orthorhombic HFeSe2 (Pnnm), +1.5% biaxial strain in the (100) plane by LDA => longest distance from Se to its first shell of neighbours 1.700 Å, strain normal to the (100) plane -1.427 %
monoclinic ordered CuInS0.5Se1.5 (C2), +1.5% biaxial strain in the (100) plane by LDA => longest distance from Se to its first shell of neighbours 2.604 Å, strain normal to the (100) plane -2.060 %
orthorhombic ordered ZnS0.5Se0.25Te0.25 (Pmm2), -2% biaxial strain in the (010) plane by PBEsol => longest distance from Se to its first shell of neighbours 2.431 Å, strain normal to the (010) plane 1.600 %
monoclinic TiPt3SSe7 (Pm), at 3 GPa by r2SCAN+D3(BJ) => longest distance from Se to its first shell of neighbours 2.703 Å, change in volume -7.388 %
monoclinic ordered CdS0.625Se0.375 (Pm), +0.5% uniaxial strain along [001] by LDA => longest distance from Se to its first shell of neighbours 2.614 Å, mean transverse strain -0.190 %
monoclinic ordered GeS0.125Se0.875 (Pm), -2.4% uniaxial strain along [010] by rev-vdW-DF2 => longest distance from Se to its first shell of neighbours 2.613 Å, mean transverse strain 1.113 %
monoclinic ordered HfS0.25Se1.75 (Cm), -1.2% biaxial strain in the (100) plane by PBE+D3(BJ) => longest distance from Se to its first shell of neighbours 2.673 Å, strain normal to the (100) plane 0.456 %
orthorhombic HgSnSeTe (Ima2), at 3 GPa by PBE => longest distance from Se to its first shell of neighbours 2.976 Å, change in volume -10.89 %
monoclinic ordered PbSe0.5Te0.5 (Pm), +3% biaxial strain in the (010) plane by r2SCAN => longest distance from Se to its first shell of neighbours 3.572 Å, strain normal to the (010) plane -1.915 %
orthorhombic Cd2SeSO8 (Amm2), -1.6% biaxial strain in the (001) plane by PBE => longest distance from Se to its first shell of neighbours 1.694 Å, strain normal to the (001) plane 1.655 %
monoclinic HfNbSe4 (P2/m), at 1 GPa by r2SCAN+D3(BJ) => longest distance from Se to its first shell of neighbours 2.642 Å, change in volume -2.595 %
monoclinic ordered Sn0.25Ge0.75Se0.75Te0.25 (Pm), -1.5% biaxial strain in the (001) plane by rev-vdW-DF2 => longest distance from Se to its first shell of neighbours 2.870 Å, strain normal to the (001) plane 0.781 %
monoclinic ordered Mg0.375Zn0.625S0.125Se0.875 (Pm), -1.5% biaxial strain in the (010) plane by PBE => longest distance from Se to its first shell of neighbours 2.581 Å, strain normal to the (010) plane 1.226 %
monoclinic ordered Sn0.5Ge0.5Se0.25Te0.75 (Pm), -0.75% uniaxial strain along [100] by rev-vdW-DF2 => longest distance from Se to its first shell of neighbours 2.838 Å, mean transverse strain 0.234 %
triclinic ordered Sb2Se0.5Te2.5 (P1), +1% biaxial strain in the (010) plane by r2SCAN+D3(BJ) => longest distance from Se to its first shell of neighbours 2.865 Å, strain normal to the (010) plane -0.685 %
P2Se5 (Fdd2), -2.4% biaxial strain in the (100) plane by PBEsol => longest distance from Se to its first shell of neighbours 2.359 Å, strain normal to the (100) plane 1.104 %
triclinic Zr3Se2S4 (P-1), -0.5% biaxial strain in the (001) plane by r2SCAN+D3(BJ) => longest distance from Se to its first shell of neighbours 2.687 Å, strain normal to the (001) plane 0.215 %
monoclinic ordered Cd0.75Zn0.25Se (P21), +1% uniaxial strain along [001] by r2SCAN => longest distance from Se to its first shell of neighbours 2.683 Å, mean transverse strain -0.356 %
orthorhombic ordered SnS0.8Se0.2 (Immm), +2% biaxial strain in the (001) plane by PBE => longest distance from Se to its first shell of neighbours 3.016 Å, strain normal to the (001) plane -1.407 %
monoclinic Pb6SSe3Te2 (Pm), -1.5% uniaxial strain along [001] by PBEsol => longest distance from Se to its first shell of neighbours 3.092 Å, mean transverse strain 0.528 %
BaHgGeSe4 (Ama2) by r2SCAN => longest distance from Se to its first shell of neighbours 2.568 Å
Mo4SSe5Te2 (Pm), -2.25% uniaxial strain along [010] by PBE+D3(BJ) => longest distance from Se to its first shell of neighbours 2.542 Å, mean transverse strain 0.406 %
W3MoSe6Te2 (Pm), -1.6% biaxial strain in the (001) plane by PBE+D3(BJ) => longest distance from Se to its first shell of neighbours 2.535 Å, strain normal to the (001) plane 0.689 %
monoclinic ZrPdSe4 (P2/m), +2.4% uniaxial strain along [001] by rev-vdW-DF2 => longest distance from Se to its first shell of neighbours 2.699 Å, mean transverse strain -0.729 %
monoclinic ordered WSe0.25S1.75 (Cm), -2% biaxial strain in the (100) plane by r2SCAN+D3(BJ) => longest distance from Se to its first shell of neighbours 2.514 Å, strain normal to the (100) plane 0.798 %
monoclinic MoV3Se8 (C2/m), -1.6% biaxial strain in the (001) plane by PBEsol => longest distance from Se to its first shell of neighbours 2.487 Å, strain normal to the (001) plane 0.644 %
orthorhombic Sn6S5Se (Amm2), at 0.5 GPa by PBEsol => longest distance from Se to its first shell of neighbours 2.940 Å, change in volume -1.181 %
monoclinic ZrSnS2Se2 (P2/m), +3% biaxial strain in the (100) plane by PBE+D3(BJ) => longest distance from Se to its first shell of neighbours 2.764 Å, strain normal to the (100) plane -2.757 %
monoclinic ordered NbWS0.5Se3.5 (Pm), +2% biaxial strain in the (001) plane by PBE+D3(BJ) => longest distance from Se to its first shell of neighbours 2.621 Å, strain normal to the (001) plane -0.804 %
monoclinic Pb2SiSe4 (P21/c), +1% uniaxial strain along [001] by r2SCAN => longest distance from Se to its first shell of neighbours 2.290 Å, mean transverse strain -0.370 %
monoclinic ordered CdS0.75Se0.25 (C2/m), -1% biaxial strain in the (001) plane by r2SCAN => longest distance from Se to its first shell of neighbours 2.813 Å, strain normal to the (001) plane 0.854 %
monoclinic selenium (Se) (C2/m), at 1 GPa by r2SCAN => longest distance from Se to its first shell of neighbours 3.104 Å, change in volume -1.778 %